In2GaAl3P6 [P31m] by HSE03 (remark: doubtful: it includes the strain energy of another functional's geometry) → mixing enthalpy with respect to P3m1 InAlP2 and P3m1 GaAlP2 -3.543 meV per atom